{"formula": "Cu2ZnHfTe4", "sg": "No. 111", "xc": "hybrid DFT (HSE06)", "theoretical band gap [eV]": 2.09}
{"formula": "(031) La2YIr3Sn3 surface", "sg": "No. 38", "xc": "DFT-PBE", "surface energy [J/m2]": 1.09}
{"formula": "scheelite-type barium tungstate", "xc": "DFT (r2SCAN)", "electron self-trapping energy [eV]": 1.01, "depth of the self-trapped electron's level [eV]": 2.56, "depth of the level of an electron self-trapped on W [eV]": 2.56}
{"formula": "Ca2PtPb", "sg": "No. 123", "xc": "DFT (r2SCAN)", "formation energy [eV/atom]": -0.81}
{"formula": "Gd2SnI2", "sg": "P-3m1", "xc": "r2SCAN+rVV10", "exfoliation energy [meV/Å²]": 12.6, "exfoliation energy without the dispersion term [meV/Å²]": 1.9}
{"formula": "beta-ditantalum nitride", "xc": "DFT (r2SCAN)", "theoretical band gap [eV]": 0.00, "measured": "Ta2N (phase not stated): band gap 0 eV (metallic, no gap)"}
{"formula": "Na5Pb2Cl13", "sg": "No. 2", "xc": "hybrid DFT (HSE06)", "theoretical band gap [eV]": 2.29}
{"formula": "Ba4Pd3As3", "sg": "Amm2", "xc": "DFT (r2SCAN)", "net magnetic moment [μB/atom]": 0.00}
{"formula": "layer of Rh3Au on the (111) face of iridium (strain +1.5%, temperature 200 °C)", "xc": "PBE", "d-band centre [eV]": -1.84, "lowest exchange energy with the second layer [eV]": 0.24, "C-O stretch of atop CO [cm⁻¹]": 2028, "desorption temperature [K]": 533, "CO coverage [ML]": 0.50}
{"formula": "calcium chromate (CaCrO4)", "sg": "No. 141", "case": "(100) slab", "xc": "r2SCAN+rVV10", "semilocal ionisation energy [eV]": 7.88, "semilocal electron affinity [eV]": 5.31}
{"formula": "SmIr4B4", "sg": "No. 86", "case": "point defect H_i", "xc": "DFT (r2SCAN)", "remark": "4f moments left out", "binding energy of one added H atom [eV]": -0.71, "volume that one added H atom takes up [Å³]": 2.9, "change of the cell's net moment with one H atom added [μB]": 0.00}
{"formula": "(111) La2RuTl surface", "sg": "No. 123", "xc": "r2SCAN+rVV10", "surface energy [J/m2]": 0.93}